Computed values

When Sr$_{3}$Sc$_{2}$Ge$_{3}$O$_{12}$ garnet is calculated with r2SCAN with spin–orbit coupling, the band gap E$_{g}$ including spin-orbit coupling (r2SCAN) is 4.04 eV. When beta-mercury(II) iodate is calculated with r2SCAN+rVV10, the effective mass of electrons along the crystallographic b axis is 1.2 m_0, the electron m* at 3° relative to the a–b plane normal is 2.0 m_0 and the electron effective mass at 3° from the a axis is 6.1 m_0. We ran r2SCAN+rVV10 on Pd$_{2}$TeSe$_{3}$ in #12 and found that its CIELAB lightness L* is 88, its CIELAB a* is -2, its CIE 1976 b* coordinate is 1 and its CIELAB chroma C* is 2. When Sn$_{3}$P$_{2}$Se$_{6}$ in #147 is calculated with HSE, the calculated energy band gap is 0.28 eV. We ran r²SCAN on Ba$_{6}$Co$_{25}$S$_{27}$ in #2 and found that its hole eff. mass (19° from [01$\bar{1}$]) is 1.8 m_0, its hole eff. mass (18° from [1$\bar{1}$0]) is 3.5 m_0 and its hole eff. mass (16° from [111]) is 5.9 m_0. When Ca$_{2}$La in #63 is calculated with r²SCAN, the Ca 3d contribution to N(E$_{F}$) in states per eV per Ca atom is 0.42, the La 5d contribution to N(E$_{F}$) in states per eV per La atom is 0.99 and the La 4f contribution to N(E$_{F}$) in states per eV per La atom is 0.087. When C$_{14}$H$_{14}$O$_{7}$Zn in #4 is calculated with r2SCAN+rVV10, the B/G is 2.36, the speed of longitudinal sound waves is 4.21 km s⁻¹, the shear sound velocity is 2.19 km s⁻¹, the average elastic wave velocity v$_{m}$ is 2.45 km s⁻¹, the Θ$_{D}$ is 349 K and the minimum lattice thermal conductivity is 1.1 W m⁻¹ K⁻¹. When KTlF$_{2}$ in #11 is calculated with r2SCAN with spin–orbit coupling, the band gap E$_{g}$ including spin-orbit coupling (r2SCAN) is 3.24 eV.